Simulation summary

| formula | space group | system | functional | remark | result |
|---|---|---|---|---|---|
| HfO2 | Pca21 | C on O's site, in its lowest form at each charge | DFT-HSE06 | the supercell may bias an open shell's anisotropy; it may have changed its form; not checked against measurements | formation energy at -2% (001) biaxial strain relative to the unstrained crystal, charge state -1, Fermi level at the valence band maximum 181 meV |
| β-Ga$_{2}$O$_{3}$ | C2/m | C-Mg pair (C$_\text{O}$–Mg$_\text{Ga}$), most favourable atomic arrangement for each defect charge | DFT-HSE06 | the pair may not be bound; a charge isn't stable at this strain; not checked against measurements | formation energy at -2% (001) biaxial strain relative to the unstrained crystal, charge state -1, Fermi level at the valence band maximum 626 meV |
| anatase TiO$_{2}$ | - | Al-vacancy pair (Al$_\text{Ti}$–V$_\text{O}$), most favourable atomic arrangement for each defect charge | DFT-HSE06 | it may have changed its form; not checked against measurements | formation energy at -2% (001) biaxial strain relative to the unstrained crystal, charge state +1, Fermi level at the valence band maximum -111 meV |
| rutile GeO$_{2}$ | P4$_{2}$/mnm | Cu-on-Ge substitution, most favourable atomic arrangement for each defect charge | DFT-HSE06 | the supercell may bias an open shell's anisotropy; it may have changed its form; not checked against measurements | formation energy at -2% (001) biaxial strain relative to the unstrained crystal, charge state -2, Fermi level at the valence band maximum 316 meV |
| beta-Si$_{3}$N$_{4}$ | - | P-O pair (P$_\text{Si}$–O$_\text{i}$), most favourable atomic arrangement for each defect charge | DFT-HSE06 | the supercell may bias an open shell's anisotropy; a charge isn't stable at this strain; not checked against measurements | strain-induced shift in formation energy under -2% in-plane biaxial strain on (001), charge state q = 0 402 meV |
| ZnGaInO$_{4}$ | P2/m | N-vacancy pair (N$_\text{O}$–V$_\text{In}$), cation-ordered cell, minimum-energy defect configuration for every charge state | DFT-HSE06 | the supercell may bias an open shell's anisotropy; it may have changed its form; a charge isn't stable at this strain; not checked against measurements | formation energy at -2% (001) biaxial strain relative to the unstrained crystal, charge state +1, Fermi level at the valence band maximum -418 meV |